{"formula": "CsGeSbI6", "sg": "P312", "case": "at 1 GPa", "xc": "hybrid DFT (HSE06)", "calculated bandgap [eV]": 3.0}
{"formula": "Zn2Ge2P3Sb", "sg": "C2", "case": "-2.4% uniaxial strain along [010]", "xc": "DFT (r2SCAN)", "E(ε) − E(0) [meV/atom]": 3.367, "uniaxial stress σ (positive in tension) [GPa]": -2.019}
{"formula": "HgCd3Te4", "sg": "Amm2", "xc": "DD-RSH-CAM", "calculated E_g^dir [eV]": 1.138, "measured": "Cd0.75Hg0.25Te (alloy, F-43m): optical gap 1.15 eV (film, electrodeposited as x = 0.72, annealed at 300 C with Hg loss, optical absorption)"}
{"formula": "Zr4N", "sg": "Pm-3m", "xc": "PET-OMAD-S (machine-learned potential)", "longitudinal acoustic velocity (polycrystalline average) [km/s]": 5.371, "isotropic aggregate V_S [km/s]": 2.705, "Debye temperature from elastic wave velocities [K]": 342.2}